r²SCAN+rVV10 run on borophosphosilicate glass with three B and two P to 14 Si (modelled as Si28B6P4O75), reaction P-O + HF → P-F + H-O of one molecule with one P-O bond, at one 1.57 Å bond picked for a low transition state and for a low product, with the attacked P bonded to 4 O, and the leaving O to 1 P and 1 Si at an angle of 151° to the bond, at the transition state (remark: the glass is a bond-switching model; other bonds change too; the highest of 2 saddles; the H passes by way of another atom; a higher saddle may lie on the way) finished: imaginary wavenumber ν̃‡ with the spectator glass atoms fixed = 202 1/cm, d(P–O) between the attacked and leaving atoms = 2.24 Å, separation between the P under attack and the incoming molecule's F = 1.56 Å, distance between the attacking molecule's fluorine and the transferring hydrogen = 3.21 Å, separation between the departing oxygen and the hydrogen being transferred = 1.49 Å
HSE06 on r²SCAN geometries run on amorphous phase of In-Ga-Zn-O with 1:1:2 cation stoichiometry, Zn atom (neighbours O at 1.94, 1.95 and 1.99 Å; nearest metal Ga at 2.94 Å; 1.75 Å from the defect) with the most spin in its sphere at an O vacancy (charge +1; the missing O was bonded to 1 In and 2 Zn; nearest metals Zn at 1.7 Å, Zn at 2.2 Å, In at 2.2 Å, Zn at 2.8 Å and In at 3.2 Å) (remark: a learned potential made the glass; it may ionize in a larger cell; this form is never the stable one in HSE06) finished: spin-up minus spin-down s-electron count in the atomic PAW sphere = 0.066 electrons, p-orbital spin population in the atom's PAW sphere = 0.047 electrons, d-orbital spin population in the atom's PAW sphere = 0.002 electrons
RPBE//r²SCAN+rVV10 run on bare GaN(11-20) surface, reaction Sc (adatom) + Ga (top layer) → Sc (top layer) + Ga (adatom) (an adatom's exchange into the top layer), 1.14 nm² cell (remark: not checked against measurements) finished: net energy change on reaction, ΔE = -1.82 eV, reaction energy for forming the product at the most favourable site found = -2.01 eV
optB88-vdW//rev-vdW-DF2 run on dissociation of adsorbed CH2C into adsorbed CHC and H on the Al/Ir-terminated IrAl(110) surface (remark: the same calculation in rev-vdW-DF2 missed its lab check) finished: energy barrier for the surface reaction from the adsorbed initial state = 1.15 eV
rev-vdW-DF2 run on the reaction NiCp(NO)(g) + 1/2 Si2Cl6(g) + 9/2 H2(g) → NiSi(s) + CpH(g) + 3 HCl(g) + NH3(g) + H2O(g) (remark: this method missed its lab check, putting depositions too far uphill) finished: ΔE_rxn (electronic) = -2.03 eV, reaction free energy at 200 °C with each gas at 1 bar = -1.87 eV, reaction free energy at 300 °C with each gas at 1 bar = -1.94 eV, reaction free energy at 400 °C with each gas at 1 bar = -2.00 eV
HSE06 (relaxed in HSE06) + transition-state theory with r²SCAN prefactors run on hydrogen interstitial (H_i) in amorphous InGaZnO4, mean over sites (remark: a learned potential made the glass; not checked against measurements) finished: lg(k/s⁻¹) of the lowest-barrier H⁺ hop to a different O at 100 °C, charge state +1 = 4.9, lg(k/s⁻¹) of the lowest-barrier H⁺ hop to a different O at 250 °C, charge state +1 = 7.2, lg(k/s⁻¹) of the lowest-barrier H⁺ hop to a different O at 400 °C, charge state +1 = 8.5
scalar-relativistic MP2 run on an isolated pair of neutral Re and Pt atoms, lowest electronic state found, relative to the separate atoms (remark: not checked against measurements; lacks spin-orbit coupling, which matters here) finished: two-body interaction energy at 1.8 Å separation = 2.159 eV, two-body interaction energy at 2 Å separation = -2.194 eV
HSE06//r²SCAN+rVV10 run on initially bare InP(110), after adsorbing 12.2 F per nm², removal of one surface atom as In(g), 1.47 nm² cell (remark: not checked against measurements; a rebuilt layer, which a real surface needn't reach; an upper bound) finished: energy required for removal at the least strongly held site found, any ligands being taken from the surface = 4.43 eV
HSE06 on r²SCAN geometries run on amorphous phase of In-Ga-Zn-O with 1:4:1 cation stoichiometry, In atom (neighbours O at 2.00, 2.06, 2.07, 2.19 and 2.64 Å; nearest metal Ga at 3.27 Å; 4.62 Å from the defect) at an O vacancy holding two H (charge +1; as H2; the missing O was bonded to 1 In and 2 Ga; nearest metals Ga at 2.1 Å, In at 2.5 Å, Ga at 2.6 Å, Ga at 2.9 Å and Ga at 3.4 Å) (remark: not checked against measurements; a learned potential made the glass; this method's Ga and In couplings were 30 to 70% too small in two measured radicals; the isotropic part lacks core polarization; this form is never the stable one in HSE06) finished: Fermi contact term for ¹¹⁵In = 75.0 MHz, principal ¹¹⁵In hyperfine coupling constant of least magnitude = 73.0 MHz, intermediate-magnitude principal value of the ¹¹⁵In hyperfine tensor = 73.0 MHz, principal value of A(¹¹⁵In) with the largest magnitude = 78.0 MHz
r²SCAN on r²SCAN+rVV10 geometries run on phosphorus-doped 2H-WSe2 (P63/mmc) at a doping concentration of 2.0×10²¹ cm⁻³ (6.25% of Se sites), bulk layered crystal, periodic array of neutral dopants, at the undoped r2SCAN+rVV10 lattice, no spin-orbit coupling (remark: the same calculation in HSE06 missed its lab check) finished: calculated carrier-induced bandgap shift at matched hole density (undoped host, uniform neutralising background) = 0.015 eV
r²SCAN-D4/SMD//B3LYP-D4 run on Si(OSiH3)2(CH3)-OSiH3 + H2O reaction (aqueous, H3PO4-assisted, Si-O cleavage, low-k OSG cluster model), 3 further explicit waters, etchant at 1 mol/L, an alternative to the lowest path found, direct path with no adduct (remark: this method missed its lab check) finished: free energy of activation ΔG_act (25 °C, max. rise from reactants or any prior minimum) = 100.0 kJ/mol
optB88-vdW//rev-vdW-DF2 run on reaction AlH2(acac)* → AlH(acac)* + H* on Al-terminated RuAl(100), acac: acetylacetonate (remark: this method puts whole depositions too far uphill) finished: ΔE_r (each adsorbed species calculated separately) = 0.19 eV
LDA run on Pca21-phase ZrO2 doped with 3.12% Al and 3.12% Gd (cation-site basis) and containing 1.56% compensating O vacancies (O-site basis), stress-free, one quasi-random Zr30AlGdO63 cell finished: average low-frequency dielectric constant at constant strain = 25.1, ε_a at fixed strain (static, long axis) = 20.6, static relative permittivity ε_r along the b axis at constant strain = 26.7, static relative permittivity ε_r along the polar c-axis at constant strain = 28.1
B2GP-PLYP-D3(BJ)//ωB97X-D3(BJ) run on gas-phase dissociative electron attachment e⁻ + AcOtBu → (CH3)3COCO⁻ + CH3, parent molecule: tert-butyl acetate (remark: not checked against measurements) finished: thermodynamic threshold (T = 0 K) = 2.60 eV
r²SCAN run on V_O with added H near the a-HfO2/a-InGa3Zn2O8 interface, 0.7 Å into the amorphous InGa3Zn2O8 from interface 2 (remark: one site in one model; a lower structure may be missing; the passivant doesn't stay bonded at the defect; a nearby site is lower; a lower state of another sort isn't counted; includes a wider rearrangement of the stack; its depth differs with its charge; not checked against measurements) finished: H binding energy relative to interstitial H 4.9 Å into a-InGa3Zn2O8, positive if bound, E_F at the VBM of a-InGa3Zn2O8 = -0.59 eV, H binding energy relative to interstitial H 4.9 Å into a-InGa3Zn2O8, positive if bound, E_F at midgap of a-InGa3Zn2O8 = -0.59 eV, hydrogen binding energy with respect to interstitial H 4.9 Å into amorphous InGa3Zn2O8 (positive = bound), Fermi level at the conduction-band minimum of amorphous InGa3Zn2O8 = -0.59 eV
optB88-vdW//r²SCAN+rVV10 run on clean Cu(111), reaction [C2H3O2]* + Hf(MeCp)2Me(OMe) → Me* + [C2H3O2]Hf(MeCp)2(OMe)* (Hf(MeCp)2Me(OMe) = methoxo(methyl)bis(methylcyclopentadienyl)hafnium) at a full inhibitor layer of acetic acid (bound by AcOH → C2H3O2* + ½ H2; 6.7 per nm²), less one molecule per cell,, 1.48 nm² cell (remark: not checked against measurements) finished: reaction energy to the adsorbed products, relative to the separated reactants = -1.14 eV
rev-vdW-DF2 run on atomic boron adsorbed on tungsten (110) finished: q_Bader(ads) = -0.75 e, ΔΦ upon adsorption (1 adsorbate per 1.14 nm²) = 0.10 eV, highest harmonic wavenumber of the adsorbate = 620 1/cm
HSE06 run on K2SrIn7 [Cmcm], r2SCAN structure, axes a < b < c finished: ballistic conductance per unit area across the (001) plane = 0.146 ×10¹⁵ S/m², ballistic conductance per unit area across the (100) plane = 0.199 ×10¹⁵ S/m², ballistic conductance per unit area across the (010) plane = 0.159 ×10¹⁵ S/m², ballistic conductance per unit area across the (110) plane = 0.194 ×10¹⁵ S/m², ballistic conductance per unit area across the (101) plane = 0.199 ×10¹⁵ S/m², ballistic conductance per unit area across the (011) plane = 0.166 ×10¹⁵ S/m²
r²SCAN+rVV10 run on (0001) facet of hexagonal La2O3 bearing 10.0 hydroxyl (OH) groups per square nanometer, inhibitor layer of aniline (bound by aniline + OH* → C6H6N* + H2O), 1.20 nm² cell, 0.8 molecules per nm² (remark: sensitive to the site; the slab has a lower form) finished: mean N–La bond distance between adsorbate and surface = 2.72 Å, mean C–La bond distance between adsorbate and surface = 3.21 Å, average Bader charge on each molecule's largest adsorbed fragment = -0.76 e, inhibitor-induced change in the dipole moment of the cell, relative to the uninhibited surface, positive if its positive end points away from the surface = -0.24 e Å
LDA on r²SCAN+rVV10 geometries run on vacuum-separated ZrO2 (100) slab containing 6 cation planes and constructed from the non-centrosymmetric orthorhombic structure (space group Pca2_1), polar axis c, 1×2 cell, bare, doped with 2 Gd for Zr and 1 O vacancy per 51 Å² cell, dopants in the second cation layer (remark: not checked against measurements; the doped film is only metastable) finished: dopant solution energy (bixbyite Gd2O3 consumed, monoclinic ZrO2 formed) = 0.296 eV per Gd, E_vac offset change vs. undoped film (dopant-side face − far face) = -0.36 eV
rev-vdW-DF2 run on the reaction Ti(CH3CH(CH3)O)4(NH)* → Ti(CH3CH(CH3)O)3(NH)* + CH3CH(CH3)O* on N/Ti-terminated TiN(100) finished: Ti-O separation at the saddle point for the dissociating bond = 3.58 Å, TS imaginary mode frequency with a frozen slab (absolute value) = 6 1/cm, q_ads(TS), net Bader charge = -1.51 e, ZPE(TS) − ZPE(reactant state) = -0.02 eV
rev-vdW-DF2 run on a single Ir adatom on Si0.5Ge0.5(100)-(2×1), with one H on each dimer atom, including any reaction with the surface (remark: the same calculation in r2SCAN+rVV10 missed its lab check; it reacts with the surface, and a lower structure may well be missing) finished: energy gain on adsorption of an isolated atom, E(slab) + E(free atom) − E(adatom/slab) = 5.80 eV
B2GP-PLYP-D3(BJ)//ωB97X-D3(BJ) run on SnH + Cl⁺ + 2e⁻ channel in the electron ionization of gas-phase SnHCl (remark: not checked against measurements) finished: thermodynamic threshold (T = 0 K) = 16.71 eV
HSE06 run on Si dangling bond (backed by three N) near the interface of SiO2 on Si3N4 (model 2), 2.3 Å into the amorphous Si3N4 from interface 1 (remark: one site in one model) finished: net magnetic moment (spin only) in charge state +1 = 0.00 μB, d_min of the Si atom (bond to N, q = +1) = 1.686 Å, partial charge of the silicon atom from intrinsic atomic orbitals, charge state +1 = 1.56 e
ωB97X-D3(BJ) run on gaseous As(OMe)2⁻, singlet, anion of: dimethoxoarsenic finished: ZPE correction = 2.251 eV
RPBE//r²SCAN+rVV10 run on otherwise clean Si(001)-2×1, calculated in a cell of four dimers, reaction H* + H* → H2(g) (recombinative desorption) at neighbouring atoms of two dimers in one row (Si-H and Si-H), 1.18 nm² cell (remark: not checked against measurements; a bare dimer is flat rather than buckled in some state; a state with two lone dangling bonds may have a lower, spin-polarized form) finished: reaction energy including product desorption = 1.38 eV
PBE0-D3(BJ)//ωB97X-D3(BJ) run on the gas-phase reaction Mo(MeCp)(CO)(NO) + Si(OH)2(OSiH3)2 → MoH(OSi(OH)(OSiH3)2)(MeCp)(CO)(NO), second reactant: a molecular model of a geminal silanol; surface modeled: silica (remark: not checked against measurements) finished: molar reaction enthalpy Δ_rH at T = 298 K = -122.2 kJ/mol
LAK on r²SCAN geometries run on amorphous phase of In-Ga-Zn-O with 1:2:1 cation stoichiometry, O atom (bonded to 2 In and 1 Zn; 2.93 Å from the defect) at an O vacancy holding one H (charge +1; as H on metal; the missing O was bonded to 1 Ga and 3 Zn; nearest metals Zn at 1.7 Å, Zn at 1.9 Å, Zn at 2.1 Å, Ga at 2.7 Å and In at 3.5 Å) (remark: such values missed their lab check; a learned potential made the glass) finished: nuclear quadrupole coupling constant C_Q of ¹⁷O = 5.32 MHz
HSE06 on r²SCAN geometries run on amorphous phase of In-Ga-Zn-O with 4:2:3 cation stoichiometry, O atom (bonded to 1 In and 3 Zn at 2.00 to 2.11 Å), defect-free, quenched sample 4 (remark: such values missed their lab check; a learned potential made the glass) finished: nuclear quadrupole coupling constant C_Q of ¹⁷O = -3.46 MHz
rev-vdW-DF2 run on 5-layer stack of InSe in AbbA BccB AbbA BccB AbbA stacking, sites lettered from the bottom, anions in capitals (remark: not checked against measurements) finished: V_2 − V_1 (mean electrostatic potential at each layer's atoms, layers numbered from the bottom) = 11.1 mV, V_3 − V_2 (mean electrostatic potential at each layer's atoms, layers numbered from the bottom) = 14.4 mV, V_4 − V_3 (mean electrostatic potential at each layer's atoms, layers numbered from the bottom) = -14.4 mV, V_5 − V_4 (mean electrostatic potential at each layer's atoms, layers numbered from the bottom) = -11.1 mV
RPBE//rev-vdW-DF2 run on CN adsorbed on Si-terminated IrSi(011) (axes b < a < c) (remark: the same calculation in rev-vdW-DF2 missed its lab check) finished: formation energy w.r.t. CH4(g) + NH3(g) + H2(g) = 2.85 eV
PBEsol run on 4H-SiC, H hopping between interstitial positions, path: the lowest for long-range travel within one plane, charge -1 (remark: a rival form or path lies close; not checked against measurements) finished: lowest principal component of the activation elastic dipole tensor, transition state minus the orientation average of the ground state (positive if the crystal expands) = 0.3 eV, ΔP_2 (ΔP_1 ≤ ΔP_2 ≤ ΔP_3), principal values of the saddle-point elastic dipole minus the orientation-averaged ground-state dipole, positive = expansive = 4.0 eV, largest eigenvalue of ΔP_ij = P_ij(saddle) − ⟨P_ij(ground state)⟩ averaged over orientations (positive for lattice expansion) = 4.6 eV